Calculated properties

At the r2SCAN level, the 193Ir nuclear gamma resonance (NGR) spectrum of hexagonal AuIr2Mg3La3 (P-62m) shows a δIS (Ir, rel. to Ir metal) of 2.24 mm/s.